{"compound": "amorphous form of InGaZnO4", "system": "O atom (bonded to 1 In, 2 Ga and 1 Zn; 3.66 Å from the defect) at an O vacancy (charge +2; the missing O was bonded to 2 In and 2 Zn; nearest metals Zn at 2.1 Å, In at 2.3 Å, In at 2.4 Å, Zn at 2.6 Å and Ga at 3.2 Å)", "method": "r2SCAN", "remark": "not checked against measurements; a learned potential made the glass; without the cell's charged background, about 0.2 eV higher per unit of positive charge; with the core hole its sign may differ", "initial-state O 1s binding-energy shift (relative to its element's mean in the defect-free film) [eV]": 0.88, "initial-state O 1s binding-energy shift (relative to the same atom without the defect) [eV]": 0.36}